With PET-OMat-S+D3(BJ) (machine-learned potential), we obtain for Cd2Hg6S5Se3 (space group P3m1) a bulk modulus K of 53 GPa.

With hybrid DFT (HSE06), we obtain for MoCu2 (space group I4/mmm) a bulk modulus K of 181 GPa.

Calculations on SrSnF6 (space group R-3m) with DFT (r2SCAN) (remark: doubtful: the cell is unstable against strain in DFT) yield a bulk modulus K of 65 GPa.

With MACE-MPA-0 (machine-learned potential), we obtain for rhombohedral Ca2Ir3Si (space group R-3m) a bulk modulus K of 148 GPa.

Calculations on V4C2AsSe (space group P-6m2) with MACE-MPA-0 (machine-learned potential) yield a bulk modulus K of 158 GPa.

With SG4, we obtain for tetragonal Bi2OPb5Se (space group P4/mmm) a bulk modulus K of 52 GPa.

With DFT-PBEsol, we obtain for CaPt2ZnGa (space group P4/nmm) a bulk modulus K of 118 GPa.

With DFT-PBEsol, we obtain for tetragonal FeMnZn2 (space group I4/mmm) (at 3 GPa) a bulk modulus K of 157 GPa.

With DFT-PBEsol, we obtain for orthorhombic CoTa6W5 (space group Immm) a bulk modulus K of 258 GPa.

With PET-OMat-S (machine-learned potential), we obtain for tetragonal La2MnNi3Si4 (space group P-4m2) (lattice fixed to that of La2Ni3MnGe4) a bulk modulus K of 79 GPa.

Calculations on orthorhombic GePt2Si (space group Pmc2_1) with MACE-MPA-0 (machine-learned potential) yield a bulk modulus K of 166 GPa.

With DFT (r2SCAN), we obtain for K2Ta2Se3S (space group P3m1) a bulk modulus K of 71 GPa.